First-principles data

Within HSE06 on r²SCAN geometries, an O atom (bonded to 2 In and 1 Ga; 2.58 Å from the defect) at interstitial H (charge -1; as a hydroxyl; nearest metals Ga at 2.3 Å, Zn at 2.6 Å, In at 2.8 Å, In at 2.8 Å and Zn at 2.9 Å) in amorphous InGaZnO4 of low density (5.53 g/cm³) (remark: such values missed their lab check; a learned potential made the glass; it may ionize in a larger cell; metals trap two of the electrons, and in HSE06 such forms are almost never as stable as charge +1; includes a lasting rearrangement of the glass) is found to have an electric quadrupole coupling constant C_Q of the O-17 nucleus of 6.01 MHz.

An O atom (bonded to 1 In and 2 Ga; to 1 In and 3 Ga without the defect; 2.73 Å from the defect) at an O vacancy holding one H (charge +1; as H on metal; the missing O was bonded to 3 Ga; nearest metals Ga at 1.8 Å, Ga at 2.3 Å, Ga at 2.8 Å, Ga at 3.0 Å and Ga at 3.1 Å) in amorphous In-Ga-Zn-O (In:Ga:Zn = 1:4:1) was studied in DFT (r2SCAN) (remark: such values missed their lab check; a learned potential made the glass), where its electric quadrupole coupling constant C_Q of the O-17 nucleus equals 2.67 MHz and its EFG asymmetry parameter η equals 0.31.

Within DFT (r2SCAN), an O atom (bonded to 2 In and 1 Zn; 3.17 Å from the defect) at interstitial H (charge -1; as H on metal; nearest metals In at 1.8 Å, In at 2.1 Å, Ga at 2.9 Å, In at 3.6 Å and In at 3.7 Å) in amorphous In-Ga-Zn-O (In:Ga:Zn = 10:1:1) (remark: such values missed their lab check; a learned potential made the glass; usually not the lowest form at this charge) is found to have an electric quadrupole coupling constant C_Q of the O-17 nucleus of 4.39 MHz and an EFG asymmetry parameter η of 0.88.

Within LAK on r²SCAN geometries, an O atom (bonded to 1 In and 3 Zn; 3.72 Å from the defect) at an O vacancy holding two H (charge +2; as one H on metal and a hydroxyl; the missing O was bonded to 1 In and 2 Zn; nearest metals Zn at 1.9 Å, In at 2.2 Å, Zn at 2.4 Å, In at 3.1 Å and Zn at 3.6 Å) in amorphous In-Ga-Zn-O (In:Ga:Zn = 2:1:3) (remark: such values missed their lab check; a learned potential made the glass) is found to have an electric quadrupole coupling constant C_Q of the O-17 nucleus of 4.14 MHz.

Within DFT (r2SCAN), an O atom (bonded to 1 In and 2 Ga; 3.36 Å from the defect) at interstitial H (charge -1; as H on metal; nearest metals Zn at 1.6 Å, In at 1.9 Å, Ga at 2.8 Å, In at 2.9 Å and In at 2.9 Å) in amorphous In-Ga-Zn oxide (In:Ga:Zn = 1:2:1) (remark: such values missed their lab check; a learned potential made the glass; usually not the lowest form at this charge) is found to have an electric quadrupole coupling constant C_Q of the O-17 nucleus of 5.24 MHz and an EFG asymmetry parameter η of 0.55.

Within HSE06 on r²SCAN geometries, an O atom (bonded to 1 In, 1 Ga and 2 Zn; 2.80 Å from the defect) at an O vacancy (charge +2; the missing O was bonded to 1 In, 1 Ga and 1 Zn; nearest metals In at 2.2 Å, Zn at 2.3 Å, Ga at 2.8 Å, Zn at 3.1 Å and Zn at 3.4 Å) in amorphous In-Ga-Zn-O (In:Ga:Zn = 1:1:4) (remark: such values missed their lab check; a learned potential made the glass) is found to have an electric quadrupole coupling constant C_Q of the O-17 nucleus of 2.69 MHz.

An O atom (bonded to 2 In and 2 Zn; 3.70 Å from the defect) at interstitial H (charge +1; as a hydroxyl; nearest metals Zn at 2.4 Å, Ga at 2.5 Å, In at 2.7 Å, Zn at 2.8 Å and Ga at 3.1 Å) in amorphous In-Ga-Zn-O (In:Ga:Zn = 2:1:1) was studied in LAK on r²SCAN geometries (remark: such values missed their lab check; a learned potential made the glass; the sign means little, as η is near 1), where its electric quadrupole coupling constant C_Q of the O-17 nucleus equals -2.56 MHz.

An O atom (bonded to 1 In, 1 Ga and 1 Zn; 3.12 Å from the defect) at interstitial H (charge -1; as a hydroxyl; nearest metals Zn at 2.3 Å, Zn at 2.6 Å, Zn at 2.6 Å, In at 2.7 Å and Ga at 3.0 Å) in amorphous In-Ga-Zn oxide (In:Ga:Zn = 5:1:3) was studied in HSE06 on r²SCAN geometries (remark: such values missed their lab check; a learned potential made the glass; it may ionize in a larger cell; metals trap two of the electrons, and in HSE06 such forms are almost never as stable as charge +1), where its electric quadrupole coupling constant C_Q of the O-17 nucleus equals 4.22 MHz.

An O atom (bonded to 3 In and 1 Zn; 2.69 Å from the defect) at an O vacancy holding one H (charge -1; as H on metal; the missing O was bonded to 1 In and 2 Zn; nearest metals Zn at 1.8 Å, Zn at 2.0 Å, In at 2.2 Å, In at 3.2 Å and Zn at 3.3 Å) in amorphous oxide of In and Zn in the atomic ratio 1:2 was studied in DFT (r2SCAN) (remark: such values missed their lab check; a learned potential made the glass; it may ionize in a larger cell; metals trap two of the electrons, and in HSE06 such forms are almost never as stable as charge +1), where its electric quadrupole coupling constant C_Q of the O-17 nucleus equals 2.84 MHz and its EFG asymmetry parameter η equals 0.47.

An O atom (neighbours Ga at 1.85 Å (which has 4 O), Ga at 1.90 Å (3 O), Ga at 1.93 Å (4 O); 2.2 Å from the defect) at an O vacancy (charge 0; the missing O was bonded to 4 Ga; nearest metals Ga at 1.8 Å, Ga at 2.1 Å, Ga at 2.3 Å, Ga at 2.3 Å and Ga at 3.2 Å) in amorphous oxide of In and Ga in the atomic ratio 1:2 was studied in DFT (r2SCAN) (remark: such values missed their lab check; a learned potential made the glass), where its electric quadrupole coupling constant C_Q of the O-17 nucleus equals 5.79 MHz and its EFG asymmetry parameter η equals 0.45.

An O atom (bonded to 2 Ga and 1 Zn at 1.82 to 1.97 Å) (the lower in coupling of 2 such) in amorphous In-Ga-Zn oxide (In:Ga:Zn = 1:3:2) (defect-free, quenched sample 5) was studied in HSE06 on r²SCAN geometries (remark: such values missed their lab check; a learned potential made the glass), where its electric quadrupole coupling constant C_Q of the O-17 nucleus equals 4.27 MHz.

An O atom (bonded to 3 In at 2.10 to 2.13 Å) in non-crystalline In2O3 (defect-free, melt-quenched sample 4) was studied in r²SCAN with semicore states (remark: such values missed their lab check; a learned potential made the glass), where its electric quadrupole coupling constant C_Q of the O-17 nucleus equals 4.81 MHz.

Within HSE06 on r²SCAN geometries, an O atom (bonded to 1 Ga and 2 Zn at 1.85 to 1.93 Å) in amorphous In-Ga-Zn-O (In:Ga:Zn = 4:2:3) (defect-free, melt-quenched sample 2) (remark: such values missed their lab check; a learned potential made the glass) is found to have an electric quadrupole coupling constant C_Q of the O-17 nucleus of 6.00 MHz.

Within r²SCAN with semicore states, an O atom (bonded to 2 In and 1 Ga at 1.84 to 2.09 Å) in amorphous In-Ga-Zn oxide (In:Ga:Zn = 1:1:2) (defect-free, quenched sample 1) (remark: such values missed their lab check; a learned potential made the glass) is found to have an electric quadrupole coupling constant C_Q of the O-17 nucleus of 4.93 MHz.

Within HSE06 on r²SCAN geometries, an O atom (bonded to 3 Ga; 3.17 Å from the defect) at interstitial H (charge +1; as a hydroxyl; nearest metals Ga at 2.4 Å, Ga at 2.6 Å, Ga at 2.6 Å, Ga at 3.1 Å and Ga at 3.4 Å) in non-crystalline Ga2O3 (remark: such values missed their lab check; a learned potential made the glass; includes a lasting rearrangement of the glass) is found to have an electric quadrupole coupling constant C_Q of the O-17 nucleus of 5.26 MHz.

Within DFT (r2SCAN), an O atom (bonded to 2 In and 1 Ga; 2.71 Å from the defect) at interstitial H (charge -1; as H on metal; nearest metals Ga at 1.6 Å, Ga at 2.5 Å, Ga at 2.5 Å, In at 2.9 Å and Ga at 3.2 Å) in amorphous oxide of In and Ga in the atomic ratio 1:1 (remark: such values missed their lab check; a learned potential made the glass; usually not the lowest form at this charge) is found to have an electric quadrupole coupling constant C_Q of the O-17 nucleus of 5.66 MHz and an EFG asymmetry parameter η of 0.57.